DFT results

DFT-r2SCAN gives NbZr3Hf3N8 [R-3m, #166] a daylight through a 10 nm film of 82 %, a width of hyperbolic range of 0.00 eV and a mean interband ε2 from 800 to 2500 nm of 20.